Experiment gives unstrained CaCl2 (Pnnm) a band gap of 10.5 eV (single crystal, XPS and quantum yield). Calculations on orthorhombic CaCl2 (space group Pnnm) (+2.4% biaxial strain parallel to (010)) with GW (G0W0@PBE) yield a computed band gap of 8.12 eV.